Crystal	Symmetry	Case	Method	Remark	Result	observed
Mo(110) slab	Im3̄m	-	optB88-vdW//rev-vdW-DF2	not checked against measurements	surface energy 2.9 J/m2	Mo (bcc, Im-3m): mean surface energy = 2.2 J/m²
zincblende GaP	-	Zr at the Ga position, charge +1, no free-carrier scattering, 1e20 defects/cm³	r2SCAN + T-matrix and Boltzmann transport	this method missed its lab check on dopants that give free carriers; the defect's scattering is probably a little low	lattice thermal conductivity at 300 K (with only the defect's force-constant change) 41.1 W/(m K)	-
GaAs(110), outermost Ga atoms each bonded to one OH, outermost As atoms each bonded to one H	-	reaction O-H* + Hf(NMe2)4 → O-Hf(NMe2)3* + HNMe2 (first ligand exchange), 1.35 nm² cell	ωB97M-V//r2SCAN+rVV10	r2SCAN+rVV10 missed its lab check on barriers; a barrierless path may exist; a lower path may exist	activation barrier (from the adsorbed state) 0.05 eV; transition-state energy (relative to the separated reactants) -1.17 eV; reverse barrier (from the adsorbed products) 0.96 eV; overall barrier (largest rise from any state to a later one, desorption included) 0.72 eV	-
a-In–Ga–Zn–O with cation ratio In:Ga:Zn = 1:4:1	-	O vacancy holding one H (charge 0; as H on metal; the missing O was bonded to 3 Ga; nearest metals Ga at 1.8 Å, Ga at 2.0 Å, Ga at 2.3 Å, In at 2.9 Å and Zn at 3.1 Å)	LAK on r2SCAN geometries	not checked against measurements; a learned potential made the glass; the structure isn't a minimum in HSE06; this form is never the stable one in HSE06	standard deviation of the whole ESR pattern from In, Ga and H hyperfine splittings 522.8 mT; standard deviation of the whole ESR pattern from In, Ga and H hyperfine splittings (without the nucleus that adds most) 11.8 mT; participation ratio of the spin (as a share of a cell of about 170 atoms) 0.037	-
ZrHfO₄	Pc	complex formed by C at the O position and a H interstitial defect, polar orthorhombic phase, Hf and Zr in alternate (001) planes, charge +1, at a 3-fold site of O, C1 symmetry	HSE06 at r2SCAN's lattice	the structure may be metastable in r2SCAN	bond length H-C (at the defect) 1.091 Å	-
hydroxylated α-Al2O3(0001), with 15.3 bridging OH per nm²	-	surface O atom (bonded to H and 2 Al, and to Hf of the adsorbate; donating 2 H bonds to O; level with the adsorbate-free surface's top heavy atom; one of 3 alike) beside intact adsorbed HfI4, coverage 0.73 per nm²	r2SCAN ΔSCF on r2SCAN+rVV10 geometries	its lab check passed, but had no case like this	core-level O 1s binding energy (from the vacuum level of the adsorbate-free surface, calibrated to one measured line) 536.15 eV; core-level O 1s binding-energy shift (relative to the substrate's own line) 1.91 eV; initial-state part of the O 1s shift (relative to the substrate's own line) 1.74 eV; final-state (screening) part of the O 1s shift (relative to the substrate's own line) 0.17 eV	-
hydroxylated monoclinic HfO₂ (1̄11) facet with 2.3 terminal OH and 2.3 μ-OH groups per nm²	-	C atom (bonded to 3 F and C; one of 2 alike) of intact adsorbed hexafluoroacetylacetone (enol), coverage 0.76 per nm²	HSE06 ΔSCF on r2SCAN+rVV10 geometries	not checked against measurements; at best metastable, as a reacted form is lower; a bond of the surface opens	core-level C 1s binding-energy shift (relative to C bonded to 3 F and C in gaseous Hhfac, 1.34, 1.34, 1.34 and 1.52 Å from its heavy neighbours) -1.58 eV	-
Mo cluster with 2 atoms on Ta(110)	-	lowest flat-lying form	r2SCAN+rVV10	-	shortest Mo-Mo distance within the cluster 2.22 Å; shortest distance to a surface Ta atom 2.56 Å; net Bader charge on the cluster -0.66 e; net Hirshfeld spin moment on the cluster 0.0 μB; adhesion energy against the free cluster frozen in this shape (positive if bound) 7.87 eV	-
acid-promoted hydrolysis of the Si–C linkage in Si(OH)₃–CH₂SiH₃ (model compound for SiC or SiCO) with aqueous H₃O⁺	-	1 further explicit water, etchant at 1 mol/L, an alternative to the lowest path found, direct path with no adduct	DLPNO-CCSD(T)/CBS//B3LYP-D4 plus ωB97M-V/SMD solvation	this method missed its lab check; with so few waters the separated reactants lie too high, so the etchant seems too reactive	Gibbs energy barrier at 25 °C (largest rise from the reactants or any minimum reached first) 156.6 kJ/mol	-
ZnGaInO₄	P2/m	complex formed by Hf at the In position and a Zn-on-Ga antisite defect, Ga and Zn ordered in rows, charge 0, on the In site with 6 O at 2.17 to 2.23 Å, atom: Zn with 5 O at 1.99 to 2.15 Å, part of the defect	r2SCAN ΔSCF	such values missed their lab check, which had only other elements	core-level Zn 2p binding-energy shift (relative to the perfect crystal) -0.28 eV; initial-state part of the Zn 2p shift (relative to the perfect crystal) -0.30 eV; final-state (screening) part of the Zn 2p shift (relative to the perfect crystal) 0.02 eV	-
gadolinium- and tantalum-codoped Hf₀.₅Zr₀.₅O₂, space group Pbcn (No. 60), cation-site fractions 3.12% Gd and 3.12% Ta	-	stress-free, one quasi-random Hf15Zr15GdTaO64 cell	PBEsol	not checked against measurements; 4f levels left out	calculated band gap (counting any defect levels) 4.2 eV	-
zincblende SiGe	-	complex formed by B at the Ge position and a H interstitial defect, an ordered alloy, charge -1, spin 1/2, about C3v symmetry, nucleus: Si with 4 Ge at 2.40 to 2.41 Å, 6.79 Å from the atom with the most spin, mean of 3 alike	HSE06	this charge is never the stable one; probably depends on the cell's size; rough, as it's sensitive to the k-mesh; the isotropic part lacks core polarization	principal ²⁹Si hyperfine value (smallest in size) -8.82 MHz; principal ²⁹Si hyperfine value (middle in size) -8.82 MHz; principal ²⁹Si hyperfine value (largest in size) -8.90 MHz	-
gas-phase reaction YCl3(SMe2) → YCl3 + Me2S	-	-	PBE0-D3(BJ)	not checked against measurements	bond dissociation enthalpy at 298 K 124.3 kJ/mol; reaction entropy at 298 K and 1 bar 148 J/(mol K)	-
gas-phase electron-impact dissociative ionization B(OH₂) + e⁻ → B⁺ + H₂O + 2e⁻	-	-	PBE0-D3(BJ)//ωB97X-D3(BJ)	not checked against measurements; the neutral has a lower form	thermochemical threshold energy at 0 K 9.00 eV	-
W(NtBu)2(NMe2)2 adsorbed on α-cristobalite SiO2(101) with 4.9 single silanols per nm²	-	coverage 0.61 per nm², intact	r2SCAN+rVV10	-	shortest hydrogen bond (O-H···N, from the surface's H to the acceptor) 1.70 Å; largest change in W-N bond length on adsorption 0.044 Å; largest change in C-N bond length on adsorption 0.017 Å	-
gaseous In(OAc)⁺	-	doublet, cation of: (acetato)indium	ωB97X-D3(BJ)	-	zero-point energy 1.385 eV; lowest harmonic wavenumber 22 cm-1; highest harmonic wavenumber 3218 cm-1	-
gas-phase dissociation In(vinyl) → In + C2H3	-	-	CCSD(T)//ωB97X-D3(BJ)	not checked against measurements	bond dissociation energy at 0 K 2.58 eV	-
gas-phase dissociative electron attachment e⁻ + TiCpH → TiH + Cp⁻	-	-	PBE0-D3(BJ)//ωB97X-D3(BJ)	not checked against measurements	thermochemical threshold energy at 0 K 2.53 eV	-
CuAu-I AlGaAs₂	-	Bi at the Ga position, an ordered alloy	DD-RSH-CAM	spin-orbit coupling matters here, and is left out	transition level above valence band (+2/+1) 0.48 eV; transition level below conduction band (+2/+1) 1.55 eV; transition level above valence band (+1/0) 0.95 eV; transition level below conduction band (+1/0) 1.08 eV	-
an O vacancy with 2 N in place of 2 O beside it near the interface of amorphous SiO2 on amorphous InGaZnO4 (model 2)	-	2.3 Å into the amorphous InGaZnO4 from interface 1	HSE06	one site in one model; one charge is only metastable; a nearby site is lower; a lower state of another sort isn't counted; includes a wider rearrangement of the stack; an unsure charge correction; its depth differs with its charge; this method missed its lab check	transition level above valence band of amorphous InGaZnO4 (+4/+3) 3.63 eV	-
θ-CuAl₂ with Mn substituted on Al sites at the (112)[11̄0] symmetric tilt grain boundary	-	one solute atom per 0.83 nm²	PBEsol	not checked against measurements; the fracture surfaces are metastable	Rice-Wang change in the work of separation per solute atom (negative if embrittling) (solute left where the cleavage finds it) 0.85 eV	-
single substitutional Ag impurity in the surface plane of Pd(111)	-	-	rev-vdW-DF2	-	height of Ag above the clean surface's top atoms 0.17 Å; displacement of Ag from the lattice site 0.17 Å; distance from Ag to the nearest Pd 2.78 Å; Bader charge of Ag 0.10 e; largest displacement of a host atom 0.03 Å	-
an isolated pair of neutral Mn and Co atoms	-	lowest electronic state found, head-on collision, by centre-of-mass energy	scalar-relativistic MP2	not checked against measurements; less sure, as one determinant describes the pair poorly	distance of closest approach (at 1 eV) 1.931 Å	-
gas-phase dissociative ionization e⁻ + α-terpinene → C10H15 (SMILES C[C](C)C1=CC=C(C)CC1) + H⁺ + 2 e⁻	-	parent molecule: 1-isopropyl-4-methyl-1,3-cyclohexadiene	B2GP-PLYP-D3(BJ)//ωB97X-D3(BJ)	this method's mean absolute error is over its lab check's limit; spin-contaminated	thermochemical threshold energy at 0 K 16.87 eV	-
clean TiN(100) surface	-	ordered monolayer of the thiol C18H38S (R-SH → RS* + ½ H2, R = octadecyl), 3.74 molecules per nm², 1 per cell	optB88-vdW on rev-vdW-DF2 geometries	this kind of calculation missed its lab check; such changes were mostly too negative; noisy by about 0.05 eV	change in work function on coating 1.38 eV	-
Cu	Fm3̄m	pair of substitutional W and Cl atoms on the Cu sublattice, 108-site supercell, 3.96 Å apart, on lattice sites 3.57 Å apart, sharing no host neighbours	r²SCAN	this method missed its lab check on indium's pairs in Cu and Ag	binding energy (positive if they attract) -0.112 eV	-
wurtzite BeO	-	Ge at the Be position, neutral, 1e20 defects/cm³, 300 K, relaxation-time approximation	HSE06 (partly with r2SCAN force constants) + T-matrix and Boltzmann transport	the same calculation in r2SCAN missed its lab check	phonon frequency (below which 50% of the heat is carried) 11 THz; phonon mean free path (below which 50% of the heat is carried) 30 nm	-
Cd-doped GaAs (F-43m, 6.9×10²⁰ cm⁻³, 3.12% of Ga sites substituted)	-	periodic array of neutral dopants, at the undoped r2SCAN lattice, no spin-orbit coupling	HSE06 on r2SCAN geometries	not checked against measurements	number of free holes per dopant 1; calculated band gap of the undoped host 1.304 eV	-
ScAl₃	Pm3̄m	freestanding (111) thin film (t = 1.18 nm), 5 atomic layers, 300 K, current along [10-1]	PBEsol on rescaled r2SCAN geometries	not checked against measurements	ballistic conductance per width (Fermi level shifted by -0.2 eV) 6.54 G₀/nm; ballistic conductance per width (Fermi level shifted by -0.1 eV) 5.25 G₀/nm; ballistic conductance per width (Fermi level shifted by +0.1 eV) 5.98 G₀/nm; ballistic conductance per width (Fermi level shifted by +0.2 eV) 6.44 G₀/nm	-
RuCl₄* → RuCl₃* + Cl* on Ru/Si-terminated RuSi(110) with the CsCl structure	-	-	rev-vdW-DF2	this method missed its lab check; further bonds break past the saddle	activation barrier from the adsorbed reactant 0.36 eV; energy of the transition state relative to the gas-phase reactant -3.98 eV	-
bare Ru(0001)	-	tricarbonyl(trimethylenemethane)ruthenium adsorbed on a full inhibitor layer of thiophene (bound by thiophene → C4H4S*; 2.5 per nm²), less one molecule per cell,, 1.57 nm² cell, gas at 10 Pa	transition-state theory on rev-vdW-DF2//r2SCAN+rVV10	not checked against measurements; it binds more strongly between the inhibitors; with estimated vibrations	log10 of the equilibrium fractional coverage by the intact molecule, ignoring reactions (250 °C) -8.0	-
Y₅Si₃C	P6₃/mcm	r2SCAN structure	r2SCAN + SOC + Boltzmann transport with a constant mean free path	the same calculation in r2SCAN missed its lab check; so anisotropic that a polycrystal's value can lie far from the mean	ordinary weak-field Hall coefficient at 295 K (negative if electron-like) (field along a) 10.1 ×10⁻¹⁰ m³/C; ordinary weak-field Hall coefficient at 295 K (negative if electron-like) (field along c) -31.0 ×10⁻¹⁰ m³/C; ordinary weak-field Hall coefficient at 295 K (negative if electron-like) (averaged over directions) -3.61 ×10⁻¹⁰ m³/C	-